DFT results

According to r²SCAN with half a core hole, an O atom (of a hydroxyl; neighbours In at 2.13 Å (which has 6 O), In at 2.19 Å (5 O), In at 2.30 Å (6 O); H at 1.000 Å; 1.0 Å from the defect) at interstitial H (charge +1; as a hydroxyl; nearest metals Ga at 2.5 Å, In at 2.6 Å, In at 2.6 Å, In at 2.9 Å and In at 2.9 Å) in amorphous indium gallium oxide with an atomic In:Ga ratio of 1:2 (broadening of 1 eV, energy axis shifted so the ZnO peak matches experiment) (remark: not checked against measurements; a learned potential made the glass; includes a lasting rearrangement of the glass) has an O K-edge XAS peak cross-section (1st of 3 peaks) of 0.64 Mb, an O K-edge XANES peak height (absolute cross section, 2nd of 3 peaks) of 1.24 Mb and an O K-edge XAS peak height (absolute cross section, 3rd of 3 peaks) of 1.29 Mb.